Formula & Symmetry & Theory & Remark & ΔH_mix relative to Ca3V2O8 (C2/m) and Sr3V2O8 (C2/m) [meV per atom] \\
\hline
monoclinic CaO8Sr2V2 & Cm, monoclinic & LDA & doubtful: it includes the strain energy of another functional's geometry & 4.782 \\